Calculated properties

β-gallium sesquioxide in C2/m, No. 12, point defect Cl_i
functional: DD-RSH-CAM
r_min(Cl–O), charge state q = +1: 1.81 Å
r_min(Cl–O), charge state q = -1: 2.34 Å

bixbyite scandium sesquioxide, point defect Cl_i
functional: DD-RSH-CAM
r_min(Cl–O), charge state q = +3: 1.54 Å
r_min(Cl–O), charge state q = +1: 1.63 Å
r_min(Cl–O), charge state q = 0: 2.29 Å
r_min(Cl–Sc), charge state q = -1: 2.38 Å